DFT results

* Hg$_3$S$_2$Se(010) [Cm, monoclinic], thickness t = 6.3 Å: PET-MAD-S 1.6 (machine-learned potential) surface energy σ 0.25 J m⁻²
* Al6GaInAs8 [P1]: GFN1-xTB (tight binding) mean atomic volume 22.3 Å3/atom
* hafnium titanate (HfTiO$_4$) [P2$_1$2$_1$2, orthorhombic], (010)-oriented surface, thickness t = 5.1 Å: HSEsol theoretical smallest valence-to-conduction band gap at the same k-point 4.586 eV
* TiNbO$_4$(100) [I$\bar{4}$m2, tetragonal], thickness t = 3.9 Å: PBE vacuum work function 3.99 eV